DFT results

formula  symmetry  case  method  surface energy [J m⁻²]
Ge5Te6(1 1 0)  C2/m  -  r²SCAN  0.17
CuGa2O4 (copper(II) gallate)  I4_1/amd  (1 1 0)-oriented surface  r2SCAN+rVV10  1.35